DFT results

According to r2SCAN+rVV10, from the optical spectrum, hexagonal Au2 Ca1 [P6/mmm] has a Drude plasma frequency of 6.02 eV.
According to r2SCAN+rVV10, tetragonal Cu1 Hf1 Si2 [P4/nmm] has a maximum plasma frequency over all directions of 4.84 eV and a ħω_p,max − ħω_p,min of 1.10 eV.
At the r2SCAN+rVV10 level, orthorhombic F1 I1 Sn1 [Pmn2₁] shows a mean atomic volume of 26.7 Å³ per atom.
According to r2SCAN+rVV10, tetragonal B1 Cl4 Cs1 [I4₁/amd] has a mean atomic volume of 28.7 Å³ per atom.
At the r2SCAN, for the best-conducting or the mean polarisation level, Heusler LiRhGa₂ (remark: above a zero of ε1 at 2.12 eV that is too damped to count) shows an energy of the first plasmon for the polarisation of highest conductivity or averaged over polarisations of 13.76 eV.
At the r2SCAN level, tetragonal As1 Mn2 Se1 Tl1 [I4mm] shows a maximum local moment m_max of 3.99 Bohr magnetons, a magnetization of 0.00 T and an energy gain of the FM state over the most stable alternative spin configuration of -446 meV per magnetic atom.
At the r2SCAN level, TlSr2NbO6 [P21/c] shows an electron density-of-states effective mass of 0.48 mₑ, a minimum directional electron effective mass of 0.40 mₑ, a heaviest principal electron mass of 0.53 mₑ, an energy separation to the next conduction band at the CBM of 0.91 eV, a density of states effective mass of holes mdh of 4.57 mₑ and an effective hole mass mh* along the direction of smallest mass of 1.70 mₑ.
According to HSE06, wurtzite MgTe [P6₃mc] has a theoretical energy gap of 3.37 eV. When it is measured, the band gap is 3.49 eV (β, wurtzite, direct).